Within r2SCAN+D3(BJ)-ATM, silicon replacing tin in Sn₂Mg₂GeO₈ [C2/m, no. 12] (substituted fraction x = 1/4) is found to have a substitution energy of -3.44 eV.
Within HSE12, a (110) slab of Ag₂RhSr₄ [C2/m, no. 12] (thickness t = 8.8 Å) is found to have a near-Fermi-level density of states (DOS, window half-width ≈ 0.2 eV) of 0.516 states/eV per atom.
Within PET-OMat-S (machine-learned potential), Ga₂Zr₂Hf [P4/mbm, no. 127] is found to have a C44 of 94.61 GPa, a ν (Hill average) of 0.243, a vL (polycrystal) of 5.000 km s⁻¹, a transverse sound velocity vt of the polycrystalline aggregate of 2.913 km s⁻¹ and a ΘD (elastic) of 355.1 K.
Tantalum replacing osmium in OsLi₂Cl₆ [R3̄, no. 148] (substituted fraction x = 1/4) was studied in HSE06+D3(BJ), where its near-Fermi-level density of states (DOS, window half-width ≈ 0.4 eV) equals 0.113 states/eV per atom, its spin polarisation in the vicinity of the Fermi level equals -96.71 %, its total magnetization of the cell equals 5 μB and its maximum site-projected spin moment equals 1.195 μB.
Within vdW-DF2, a (112̄0) slab of AuLaO [R3̄m, no. 166] (thickness t = 8.1 Å) (remark: doubtful: it includes the strain energy of another functional's geometry) is found to have a γ_surf of 0.73 J m⁻².
A (101) slab of rutile molybdenum dioxide [P4₂/mnm, no. 136] (thickness t = 7.8 Å) was studied in LDA (remark: doubtful: it includes the strain energy of another functional's geometry), where its γ_surf equals 0.88 J m⁻².
Within HSE06+D3, Hf2PtS3Se3 [Cm] is found to have an avg. interlayer spacing of 6.086 Å.
Within HSE06+D3(BJ), Sn₃VS₃Se₅ [Pm, no. 6] (remark: doubtful: it includes the strain energy of another functional's geometry) is found to have a formation energy from the elements of -0.50 eV atom⁻¹.
Rhodium replacing cobalt in CuCo₃Mg₂O₈ [R3m, no. 160] (substituted fraction x = 1/6) was studied in HSE06, where its calculated widest gap in the density of states around EF equals 1.547 eV, its calculated E_LUMO − E_HOMO equals 0.369 eV, its total magnetization of the cell equals 4 μB and its maximum site-projected spin moment equals 0.806 μB.
Potassium replacing strontium (6-fold site) in MoSr₄O₆ [R3̄c, no. 167] (substituted fraction x = 1/16) was studied in LDA, where its near-Fermi-level density of states (DOS, window half-width ≈ 0.4 eV) equals 0.374 states/eV per atom, its spin polarisation in the vicinity of the Fermi level equals 54.92 %, its total magnetization of the cell equals 6.978 μB and its maximum site-projected spin moment equals 1.510 μB.
Cd5Hg7S10Se2 [Pm] was studied in r²SCAN, where its V/N equals 26.4 Å^3/atom.
Within v2-sregTM, silver replacing ruthenium in PdRuZr₂ [P4/mmm, no. 123] (substituted fraction x = 1/8) is found to have a near-Fermi-level density of states (DOS, window half-width ≈ 0.4 eV) of 0.862 states/eV per atom.
Within PBEsol, a (100) film of AuNiPdTi (thickness t ≈ 8 Å) is found to have a work function of 4.57 eV.
Sn₄Ca₄SrBa₃ [Pm, no. 6] was studied in PET-MAD-S 1.6 (machine-learned potential), where its transverse sound velocity vt of the polycrystalline aggregate equals 2.045 km s⁻¹ and its ΘD (elastic) equals 202.5 K.
A (110) slab of Au₂La [Imma, no. 74] (thickness t = 9.8 Å) was studied in MS-PBEl, where its work function equals 3.24 eV.
Within PBEsol, NbHf₅B₄ [P4/m, no. 83] is found to have a formation energy from the elements of -0.54 eV atom⁻¹.
Within TM, gallium replacing zinc in InZn₂AgSc₄ [R3̄m, no. 166] (substituted fraction x = 1/8) (remark: doubtful: it includes the strain energy of another functional's geometry) is found to have a substitution energy of -0.63 eV.
PdRhSc₂ [P4/mmm, no. 123] was studied in PBEsol, where its calculated band gap equals 0.00 eV.
NbLa₃O₇ [C222₁, no. 20] was studied in GAM, where its calculated widest gap in the density of states around EF equals 3.041 eV and its calculated E_LUMO − E_HOMO equals 3.041 eV. In the lab, NbLa3O7 (phase not stated) shows a band gap of 3.9 eV (powder).
Within HSE06, a (100) slab of MgH₂OCl₂ [Pnma, no. 62] (thickness t = 8.8 Å) is found to have a z_max − z_min of the slab's atomic positions of 8.680 Å and a shortest interatomic distance of 0.959 Å.
Si₅Ge₂CSn₂ [Cm, no. 8] was studied in GFN1-xTB (tight binding), where its transverse sound velocity vt of the polycrystalline aggregate equals 2.930 km s⁻¹ and its ΘD (elastic) equals 353.0 K.
Within LDA, lithium sulfate [Cmcm, no. 63] is found to have a calculated widest gap in the density of states around EF of 6.173 eV and a calculated E_LUMO − E_HOMO of 6.173 eV.
Within DD-r2SCANH, Ti substituting for Mo in scheelite-type SrMoO4 [I41/a] (1 in 4) (remark: doubtful) is found to have a calculated widest gap in the density of states around EF of 3.631 eV.
lithium thiogallate [I4̄2d, no. 122] was studied in r²SCAN, where its formation energy from the elements equals -1.21 eV atom⁻¹.